The reaction O(surface) + 2 HCl(g) → 2 Cl(surface) + H2O(g) on initially bare wurtzite ZnO(10-10) with 6.0 O per 100 Å² each replaced by 2 Cl (A = 1.34 nm² per surface cell) was studied in RPBE//r²SCAN+rVV10 (remark: not checked against measurements), where its average ΔE of reaction over the coverage range from zero to the present coverage equals -1.64 eV and its mean differential reaction energy over the coverage step from 4.5 per nm² to this coverage equals -1.31 eV. Within RPBE//r²SCAN+rVV10, the reaction O(surface) + H2S(g) → S(surface) + H2O(g) on rearranged form of bare monoclinic HfO2(001), after replacing 0.9 O per nm² by S (A = 1.05 nm² per surface cell) (remark: not checked against measurements) is found to have an average ΔE of reaction over the coverage range from zero to the present coverage of -0.13 eV. The reaction Cl(g) → Cl(surface) on initially bare Ru(0001), after adsorbing 1.3 Cl per nm² (0.76 nm² cell) was studied in RPBE//r²SCAN+rVV10 (remark: r2SCAN+rVV10 missed its lab check), where its average ΔE of reaction over the coverage range from zero to the present coverage equals -3.33 eV. Within HSE06//r²SCAN+rVV10, the reaction OH(surface) + HBr(g) → Br(surface) + H2O(g) on GaN(0001) with 75% of the surface Ga atoms terminated by OH and 25% by H₂O, after replacement of 2.9 OH/nm² with Br (A = 1.05 nm² per surface cell) (remark: not checked against measurements; a rebuilt layer, which a real surface needn't reach; the polar slab has an unscreened field; the starting surface has a lower form) is found to have an average ΔE of reaction over the coverage range from zero to the present coverage of -0.69 eV and a mean differential reaction energy over the coverage step from 1.0 per nm² to this coverage of -0.69 eV.